First-principles data

Cu₂YO₄ in C2/c / HSE06 (remark: without scattering by spins) / HSE06 lattice thermal conductivity in the a direction at 300 K from the phonon BTE 16.95 W/(m·K) / lattice thermal conductivity along the b axis at 300 K from the Boltzmann transport equation with HSE06 17.64 W/(m·K) / κL along c at 300 K (HSE06, phonon BTE) 17.57 W/(m·K) / isotopically pure mean κL at 300 K (HSE06, BTE) 16.97 W/(m·K) / largest eigenvalue of the κl tensor at 300 K (HSE06 + BTE) 17.72 W/(m·K)
AgMg2GaS4 in I-42m / HSE06 / HSE06 lattice thermal conductivity in the a direction at 300 K from the phonon BTE 3.80 W/(m·K) / lattice thermal conductivity along the b axis at 300 K from the Boltzmann transport equation with HSE06 3.80 W/(m·K) / κL along c at 300 K (HSE06, phonon BTE) 3.39 W/(m·K) / Λ50 at 300 K (phonon BTE, HSE06) 56.2 nm / isotopically pure mean κL at 300 K (HSE06, BTE) 3.71 W/(m·K) / four-phonon scattering rate normalized to the total rate for heat-carrying phonons at 300 K (BTE at the HSE06 level) 20.3 %
SiTe₂O₈ in P2 / HSE06 / HSE06 lattice thermal conductivity in the a direction at 300 K from the phonon BTE 4.92 W/(m·K) / lattice thermal conductivity along the b axis at 300 K from the Boltzmann transport equation with HSE06 16.65 W/(m·K) / κL along c at 300 K (HSE06, phonon BTE) 16.41 W/(m·K) / Λ50 at 300 K (phonon BTE, HSE06) 40.7 nm / isotopically pure mean κL at 300 K (HSE06, BTE) 12.77 W/(m·K) / four-phonon scattering rate normalized to the total rate for heat-carrying phonons at 300 K (BTE at the HSE06 level) 17.3 %
BaLu2O4 in Cmcm / HSE06 / HSE06 lattice thermal conductivity in the a direction at 300 K from the phonon BTE 9.27 W/(m·K) / lattice thermal conductivity along the b axis at 300 K from the Boltzmann transport equation with HSE06 5.96 W/(m·K) / κL along c at 300 K (HSE06, phonon BTE) 5.62 W/(m·K) / Λ50 at 300 K (phonon BTE, HSE06) 24.8 nm / isotopically pure mean κL at 300 K (HSE06, BTE) 6.96 W/(m·K) / four-phonon scattering rate normalized to the total rate for heat-carrying phonons at 300 K (BTE at the HSE06 level) 7.0 %
SnCuF₆ in P1̄ / HSE06 (remark: without scattering by spins) / HSE06 lattice thermal conductivity in the a direction at 300 K from the phonon BTE 3.02 W/(m·K) / lattice thermal conductivity along the b axis at 300 K from the Boltzmann transport equation with HSE06 2.23 W/(m·K) / κL along c at 300 K (HSE06, phonon BTE) 3.67 W/(m·K) / isotopically pure mean κL at 300 K (HSE06, BTE) 2.83 W/(m·K) / largest eigenvalue of the κl tensor at 300 K (HSE06 + BTE) 3.69 W/(m·K)
Al₆Ba₃Si₂O₁₆ in P1 / HSE06 / HSE06 lattice thermal conductivity in the a direction at 300 K from the phonon BTE 2.06 W/(m·K) / lattice thermal conductivity along the b axis at 300 K from the Boltzmann transport equation with HSE06 1.67 W/(m·K) / κL along c at 300 K (HSE06, phonon BTE) 1.47 W/(m·K) / Λ50 at 300 K (phonon BTE, HSE06) 6.5 nm / isotopically pure mean κL at 300 K (HSE06, BTE) 1.74 W/(m·K) / four-phonon scattering rate normalized to the total rate for heat-carrying phonons at 300 K (BTE at the HSE06 level) 10.5 %
VTl₂O₃ in Pnma / HSE06 (remark: without scattering by spins) / HSE06 lattice thermal conductivity in the a direction at 300 K from the phonon BTE 0.44 W/(m·K) / lattice thermal conductivity along the b axis at 300 K from the Boltzmann transport equation with HSE06 1.13 W/(m·K) / κL along c at 300 K (HSE06, phonon BTE) 0.42 W/(m·K) / isotopically pure mean κL at 300 K (HSE06, BTE) 0.67 W/(m·K) / largest eigenvalue of the κl tensor at 300 K (HSE06 + BTE) 1.13 W/(m·K)
CuGeSiP₃ in Cm / HSE06 / HSE06 lattice thermal conductivity in the a direction at 300 K from the phonon BTE 23.64 W/(m·K) / lattice thermal conductivity along the b axis at 300 K from the Boltzmann transport equation with HSE06 33.13 W/(m·K) / κL along c at 300 K (HSE06, phonon BTE) 20.72 W/(m·K) / Λ50 at 300 K (phonon BTE, HSE06) 382.2 nm / isotopically pure mean κL at 300 K (HSE06, BTE) 26.72 W/(m·K) / four-phonon scattering rate normalized to the total rate for heat-carrying phonons at 300 K (BTE at the HSE06 level) 7.0 %
K₆NaCaScC₆N₁₂ in P2/m / HSE06 / HSE06 lattice thermal conductivity in the a direction at 300 K from the phonon BTE 1.41 W/(m·K) / lattice thermal conductivity along the b axis at 300 K from the Boltzmann transport equation with HSE06 1.15 W/(m·K) / κL along c at 300 K (HSE06, phonon BTE) 0.97 W/(m·K) / Λ50 at 300 K (phonon BTE, HSE06) 5.1 nm / isotopically pure mean κL at 300 K (HSE06, BTE) 1.20 W/(m·K) / four-phonon scattering rate normalized to the total rate for heat-carrying phonons at 300 K (BTE at the HSE06 level) 24.3 %
V₃AlO₆F₂ in Pmmn / HSE06 (remark: without scattering by spins, k-mesh untested) / HSE06 lattice thermal conductivity in the a direction at 300 K from the phonon BTE 24.44 W/(m·K) / lattice thermal conductivity along the b axis at 300 K from the Boltzmann transport equation with HSE06 32.54 W/(m·K) / κL along c at 300 K (HSE06, phonon BTE) 5.23 W/(m·K) / isotopically pure mean κL at 300 K (HSE06, BTE) 20.80 W/(m·K) / largest eigenvalue of the κl tensor at 300 K (HSE06 + BTE) 32.54 W/(m·K)
Ra₂SiO₄ in C2/m / HSE06 / HSE06 lattice thermal conductivity in the a direction at 300 K from the phonon BTE 1.12 W/(m·K) / lattice thermal conductivity along the b axis at 300 K from the Boltzmann transport equation with HSE06 1.57 W/(m·K) / κL along c at 300 K (HSE06, phonon BTE) 1.33 W/(m·K) / Λ50 at 300 K (phonon BTE, HSE06) 5.7 nm / isotopically pure mean κL at 300 K (HSE06, BTE) 1.32 W/(m·K) / four-phonon scattering rate normalized to the total rate for heat-carrying phonons at 300 K (BTE at the HSE06 level) 16.3 %
InScO₃ in R3̄ / HSE06 / HSE06 lattice thermal conductivity in the a direction at 300 K from the phonon BTE 11.08 W/(m·K) / lattice thermal conductivity along the b axis at 300 K from the Boltzmann transport equation with HSE06 11.08 W/(m·K) / κL along c at 300 K (HSE06, phonon BTE) 10.74 W/(m·K) / Λ50 at 300 K (phonon BTE, HSE06) 91.9 nm / isotopically pure mean κL at 300 K (HSE06, BTE) 10.97 W/(m·K) / four-phonon scattering rate normalized to the total rate for heat-carrying phonons at 300 K (BTE at the HSE06 level) 3.7 %